Calculated properties

| Formula | Symmetry | System | Method | Average distance from Cr to its 2 nearest neighbors [angstrom] |
|---|---|---|---|---|
| InFeCrY2 | Pmma, #51 | (2,2) superlattice | r2SCAN | 2.110 |